{"compound": "CsInS2", "space_group": "I-4m2", "method": "PBEsol", "cell volume per atom [Å^3/atom]": 28.6}